Compound	Space group	Case	Theory	Remark	Result
cubic ordered In0.75Al0.25Sb	P-43m	Al vacancy defect (VAl)	r2SCAN+rVV10 with HSE06 band edges	-	emission width at 300 K (electron capture at charge -2) 0.17 eV
monoclinic Bi2 O13 P4	C2/c	Cl at the O position (ClO), at (0.11, 0.49, 0.39), Wyckoff 8f, defect E_form minimized over allowed chemical potentials	r2SCAN with HSE06 band edges	further charges may be stable	formation energy with Fermi level in mid gap 1.29 eV